{"formula": "bare Ru(0001) surface", "case": "loss peak (mostly the C-H stretch of CH3 bonded to N; the highest in wavenumber of 3 such) in the infrared difference spectrum (after less before, reacting groups only, field normal to the surface, 20 cm-1 line width) of the step NMe2* + H* → HNMe2 (earlier: HNMe2 dissociates at a bond to H), 1.0 nm² surface cell", "xc": "r²SCAN+rVV10", "remark": "not checked against measurements; the product may have lower forms", "IR intensity loss per cell (equivalent single line of the same peak height) [km/mol]": 50}
{"formula": "bare Ir(111) surface", "case": "loss peak (mostly the C-H stretch of CH3 bonded to O) in the infrared difference spectrum (after less before, reacting groups only, field normal to the surface, 20 cm-1 line width) of the step OMe* + H* → MeOH (earlier: MeOH dissociates at a bond to H), 1.0 nm² surface cell", "xc": "r²SCAN+rVV10", "remark": "not checked against measurements; the product may have lower forms", "IR intensity loss per cell (equivalent single line of the same peak height) [km/mol]": 19}
{"formula": "α-Al2O3(0001) (hydroxylated, bridging OH: 15.3 nm⁻²)", "case": "loss peak (mostly the symmetric C-H stretch of CH3 bonded to N) in the infrared difference spectrum (after less before, reacting groups only, field normal to the surface, 20 cm-1 line width) of the step O-H* + O-SiMe2(NMe2)* → (O)2SiMe2* + HNMe2 (earlier: SiMe2(NMe2)2 binds at O-H and loses NMe2 as HNMe2), 1.4 nm² surface cell", "xc": "r²SCAN+rVV10", "remark": "not checked against measurements; the product may have lower forms", "IR intensity loss per cell (equivalent single line of the same peak height) [km/mol]": 150}
{"formula": "alpha-cristobalite SiO2 (101) surface carrying 4.9 × 10¹⁴ single silanols/cm²", "case": "loss peak (mostly the O-H stretch of weakly hydrogen-bonded OH bonded to Si; the lower in wavenumber of 2 such) in the infrared difference spectrum (after less before, reacting groups only, field normal to the surface, 20 cm-1 line width) of the step O-H* + SiMe2(NMe2)2 → O-SiMe2(NMe2)* + HNMe2, 1.6 nm² surface cell", "xc": "r²SCAN+rVV10", "remark": "not checked against measurements; the product may have lower forms", "IR intensity loss per cell (equivalent single line of the same peak height) [km/mol]": 30}